First-principles data

CuPbAsO4 [#2], neutral oxygen self-interstitial (O(i)), 28-site supercell; HSE06 (remark: doubtful: a hybrid seldom loses a moment, so this one has probably kept a false state from its start); calculated largest eigenvalue gap in the neighborhood of the Fermi level 2.142 eV; calculated gap between the highest occupied and lowest unoccupied levels 2.142 eV; total spin moment ms of the cell 0.000 μ_B; maximum site-projected spin moment 0.682 μ_B
Y4RhNi [#15]; PBEsol; calculated electronic band gap 0.00 eV
Sc3Ru3BP2 [#189]; PBEsol+DMFT; largest paramagnetic-state d-shell local moment at long times 0.043 μ_B; largest equal-time local magnetic moment of any d shell 1.472 μ_B
TaNbVN3 [#156], nitrogen-site carbon (C(N)) (next to 3 Nb and 3 Ta), with 8.33% carbon; PBEsol; reflectance (589 nm) 48.29 %; 589 nm refractive index 4.487; k (589 nm) 2.145; 193 nm refractive index 2.438; k (193 nm) 2.483
Bi2Te3-type In2Te3; optB88-vdW; DOS near EF (about ±0.4 eV) 0.364 states/eV per atom
Ir8Te3S9 [#1]; r²SCAN; volume 17.6 Å³/atom
Th3P4-type La3Se4, lanthanum-site barium (BaLa), 1 in every 12 substituted; optB88-vdW (remark: doubtful: it includes the strain energy of another functional's geometry); substitution energy E_sub -0.28 eV
TlSe-type InGaTe2 [I4/mcm]; PBEsol; C44 21.90 GPa; isotropic Poisson ratio (VRH) 0.237; longitudinal sound velocity vl (polycrystalline) 2.957 km/s; transverse wave speed cT in a polycrystalline solid 1.736 km/s; θD^el 188.0 K
In2AlN3 [#146], neutral aluminum vacancy (VAl) (site 1 of 2), 24-site supercell; r²SCAN; total spin moment ms of the cell 3 μ_B; maximum site-projected spin moment 0.658 μ_B
Y6AlTe2 [P-62m], neutral Te-on-Y antisite (11-fold site), 27-atom cell, from the pure elements; r²SCAN; formation energy -1.58 eV
In3Al2N3As2 [#8], neutral aluminum vacancy (VAl) (3-fold site), 30-site supercell; r²SCAN+SOC; DOS near EF (about ±0.4 eV) 0.277 states/eV per atom
La2AuIn8 [#123], gold-site platinum (PtAu), 1 in every 4 substituted; r²SCAN+SOC; DOS near EF (about ±0.4 eV) 0.418 states/eV per atom
CaAu2GaGe [#129], (100) facet, slab thickness = 8.6 Å; WC; electron work function 3.89 eV
CaCu2Si [#194]; PET-OMAD-S (machine-learned potential); E_form -0.34 eV atom⁻¹
LiHZnCO4 [Pmn21], P substituting for O (site 3 of 4), 1 in 16; LDA; calculated largest eigenvalue gap in the neighborhood of the Fermi level 2.019 eV; calculated gap between the highest occupied and lowest unoccupied levels 0.344 eV
Hf3Zr5N8 [#166], nitrogen-site fluorine (FN) (next to 3 Hf and 3 Zr), 1 in every 16 substituted; r²SCAN+SOC; DOS near EF (about ±0.4 eV) 0.314 states/eV per atom
La2Rh, slab model of the (11-20) surface, approximately 8 Å thick, with Y on the outermost La sites; PBEsol; DOS near EF (about ±0.2 eV) 1.107 states/eV per atom
UCr6P4 [#187], neutral chromium-on-phosphorus antisite defect (CrP) (9-fold site), 33-site supercell; r²SCAN; average outward relaxation of the first-neighbor shell around the defect 0.034 Å; maximum host-atom displacement Δr_max 0.070 Å
BaZnIn3 [#107], zinc-site mercury (HgZn), 1 in every 5 substituted; MS-PBEl; DOS near EF (about ±0.4 eV) 0.365 states/eV per atom
Ca2MgAsSb [#36]; PBEsol; bulk modulus B 42 GPa
HgZn5S4Se2 [#1]; HSE06; calculated largest eigenvalue gap in the neighborhood of the Fermi level 2.014 eV; calculated gap between the highest occupied and lowest unoccupied levels 2.014 eV
PtTiNb2S8 [#156], niobium-site hafnium (HfNb) (site 2 of 2), 1 in every 8 substituted; vdW-DF (remark: doubtful: it includes the strain energy of another functional's geometry); substitution energy E_sub -1.55 eV
CaPt6B2 [#162], neutral calcium self-interstitial (Ca(i)), supercell size: 27 atoms, reference: pure elements; HSE06 (remark: doubtful: it includes the strain energy of another functional's geometry); formation energy -2.61 eV
CaV4O8 [#1], neutral oxygen self-interstitial (O(i)), 26-site supercell; HSE06; DOS near EF (about ±0.4 eV) 0.014 states/eV per atom; total spin moment ms of the cell 10 μ_B; maximum site-projected spin moment 1.479 μ_B